First-principles data

With r²SCAN on HSE06 geometries, we obtain for silicon-site niobium (NbSi) in β-Si₃N₄ (space group #176) (charge 0, spin 1/2, about Cs symmetry, nucleus: Nb with 5 N at 1.94 to 2.76 Å, part of the defect and with the most spin) (remark: transition-metal guests' couplings missed their lab check; the orbital term is left out, and may be large; in a test radical the isotropic part was over 25% off the all-electron value) an anisotropic hyperfine constant b of ⁹³Nb (A∥ = a + 2b) of 75.4 MHz.
With HSE06, we obtain for the vacancy–niobium complex (VO–NbHf) in m-HfO₂ (charge +2, spin 1/2, on the O site with 3 Hf at a mean 2.08 Å, about C1 symmetry, nucleus: Nb with 6 O at 1.92 to 2.24 Å, part of the defect and with the most spin) (remark: transition-metal guests' couplings missed their lab check; the orbital term is left out, and may be large) an anisotropic hyperfine constant b of ⁹³Nb (A∥ = a + 2b) of 58.4 MHz.